A Ga atom (bonded to 4 O at 1.83 to 1.90 Å) in a-In–Ga–Zn–O with cation ratio In:Ga:Zn = 5:1:6 (pristine structure from quench run 5) was studied in LAK on r2SCAN geometries (remark: such values missed their lab check; a learned potential made the glass), where its gallium-71 quadrupolar coupling C_Q equals -10.3 MHz.